First-principles data

AlSb (F-43m); DFT (PBE); directionally averaged hole effective mass (harmonic mean): 0.165 m_0; vs observed: hole mass = 0.4 m_e (zincblende, 300 K)
α2-Ti3Al, +2.4% shear deformation between [0001] and [1-100]; PET-MAD-S 1.6 (machine-learned potential); minimum optical phonon frequency ω_min at the Γ point (imaginary modes negative): 137.4 1/cm
K2PbSnO3 (C2), -1% isotropic strain within the (001) plane; SevenNet-l3i5 (machine-learned potential); atomic volume: 22.2 A^3/atom
GaScN2 (C2/m); DFT (PBEsol); atomic volume: 10.4 A^3/atom
GePS3 (Pc); DFT (PBE); average electron effective mass: 0.67 m_0
ThAu (Cmcm), +1.5% isotropic strain within the (001) plane; DFT-LDA; theoretical E_gap: 0.00 eV
TiWAl6 (P4/mmm), -2.4% isotropic strain within the (001) plane; EAM (force field); energy difference ΔE with respect to the unstrained lattice: 6.004 meV atom⁻¹; mean in-plane stress σ∥ (positive = tensile): -2.442 GPa
KLiNb2O6 (C2); DFT (PBEsol) (remark: doubtful); average electron effective mass: 2.74 m_0
MnCoNiGe (F-43m); rVV10; formation energy per atom: -0.12 eV per atom
Rb2Cr4O9 (P42/m); PBE+U; atomic volume: 16.7 A^3/atom
TiSi3O8 (C2/m); DFT (PBEsol); atomic volume: 8.5 A^3/atom
Al2PBr (R3m), with the lattice vectors of Ga2PBr; HSE06@PBE; theoretical lowest direct bandgap: 1.415 eV
ScInN2 (R-3m), -0.8% isotropic strain within the (0001) plane; DFT (PBEsol); unit cell dimension a: 3.223 Å; lattice parameter c: 15.62 Å; mass density: 6.659 g/cm³; avg. NN distance rNN: 2.252 Å; minimum first-shell distance around In: 2.311 Å; maximum first-shell bond length around indium: 2.311 Å
Pb4CdSeTe4 (R3m); rev-vdW-DF2; directionally averaged hole effective mass (harmonic mean): 0.261 m_0
Pt2Ni6GeSi7 (Pm), -3% isotropic strain within the (001) plane; SevenNet-0 (machine-learned potential); energy difference ΔE with respect to the unstrained lattice: 11.51 meV atom⁻¹; mean in-plane stress σ∥ (positive = tensile): -4.729 GPa
SnSi3 (Fmm2), +3.6% shear strain between [100] and [001]; DFT-LDA (remark: without LO-TO splitting); highest-frequency Γ mode without LO–TO splitting: 482 1/cm
CdZn3S4 (Pm), -2.4% isotropic strain within the (100) plane; DFT (PBEsol); energy difference ΔE with respect to the unstrained lattice: 10.82 meV atom⁻¹; mean in-plane stress σ∥ (positive = tensile): -3.418 GPa
Ga4Al2N5P (P3m1), +2.4% biaxial strain in the (0001) plane; LAK; electronic DOS in a window of about ±0.4 eV centered on the Fermi energy: 0.029 states/eV per atom
Ti2CS2 (I4/mmm), with the lattice vectors of Hf2CS2; DFT-LDA; electronic DOS in a window of about ±0.2 eV centered on the Fermi energy: 0.509 states/eV per atom
Hf2Ta2TiSe10 (P3m1), +1% biaxial strain in the (0001) plane; PBE+D3(BJ); strain perpendicular to the (0001) plane: -0.455 %
SnNb2S6 (P-3m1); rev-vdW-DF2; electronic DOS in a window of about ±0.2 eV centered on the Fermi energy: 0.494 states/eV per atom
GaAlAs2 (Cm); DFT-LDA; average electron effective mass: 0.07 m_0
WHfSTe3, sheet; DFT-LDA (remark: doubtful); WF: 5.17 eV
InGaBi2 (R3m); optB86b-vdW; electronic DOS in a window of about ±0.2 eV centered on the Fermi energy: 0.113 states/eV per atom
Ba2TiSnO6 (Fm-3m), -0.8% biaxial strain in the (001) plane; PET-OMat-S (machine-learned potential); atomic volume: 13.8 A^3/atom
tetragonal PbTiO3 (P4mm); DFT (PBEsol) (remark: doubtful); average electron effective mass: 0.81 m_0
gahnite (ZnAl2O4), uniaxial strain ∥ [001]: -2.4%, transverse dimensions constant; DFT (PBE); energy difference ΔE with respect to the unstrained lattice: 5.300 meV atom⁻¹; uniaxial stress σ (positive in tension): -6.854 GPa
CuGaO2 (P3m1); DFT-LDA; net magnetic moment μ: 0.00 μB per atom
GeSi2N4 (P21/m), -0.5% isotropic strain within the (010) plane; DFT (PBEsol) (remark: doubtful); average electron effective mass: 0.43 m_0
YScN2 (C2/m), +1.6% uniaxial strain along [100]; DFT (PBEsol); unit cell dimension a: 11.13 Å; b lattice parameter: 3.295 Å; lattice parameter c: 5.725 Å; mass density: 5.206 g/cm³; avg. NN distance rNN: 2.289 Å; minimum first-shell distance around Y: 2.318 Å
MnPt3 (Pm-3m), on the lattice of MnCo3; SevenNet-0 (machine-learned potential); bulk modulus B0: 316 GPa
Ag7In3 (C2); DFT (PBE); atomic volume: 19.4 A^3/atom